DFT-PBEsol gives Rh an incompressibility of 296 GPa. When it is measured, the bulk modulus is 270.4 GPa (300 K).
DFT-PBEsol gives cubic Al$_{2}$La$_{6}$NO [Fm-3m, No. 225] (-1% biaxial strain in the (110) plane) an atomic volume of 24.6 Å^3/atom.